Formula & Case & Functional & Remark & Formation energy relative to CH$_4$(g) and H$_2$(g) [eV] \\
\hline
CH2 adsorbed on Mo(110) precovered with 1.1 PhMe per nm² & surface cell area 1.75 nm² & RPBE//rev-vdW-DF2 & the same calculation in rev-vdW-DF2 missed its lab check on clean surfaces & 0.72 \\